- UAs (Pm-3m), (110) surface, 14.6 Å film: LDA net magnetic moment 1.22 μB/atom